* tetragonal Ba2Rh3AuSn4 (space group P-4m2, tetragonal): r²SCAN free-carrier plasma energy without interband screening 3.87 eV, minimum unscreened plasma energy over polarizations 2.23 eV, lowest plasmon energy 11.23 eV, plasmonic quality factor −ε1/ε2 at 633 nm 0.60, percentage of solar radiation absorbed by an opaque slab 38 %, luminous transmittance of a 10 nm thick film 41 %
* orthorhombic Sr5CaAs4 (space group Immm, orthorhombic): r2SCAN+rVV10 percentage of solar radiation absorbed by an opaque slab 73 %, luminous transmittance of a 10 nm thick film 53 %, width of the hyperbolic frequency range 0.00 eV, mean ε2 over 800–2500 nm (interband only, no Drude term) 0.99
* Sr2Au4GaAl3 (space group P-4m2): r²SCAN ρλ figure of merit along the worst transport axis 35.7 ×10⁻¹⁶ Ω m²
* tetragonal Ca2MgZn7 (space group P-4m2, tetragonal): r²SCAN modulus of elasticity in shear 19.1 GPa, elastic modulus 51.4 GPa, transverse contraction ratio 0.35, density ρ 4.83 g/cm³, hydrostatic bulk modulus 55.4 GPa, universal elastic anisotropy (AU) 1.8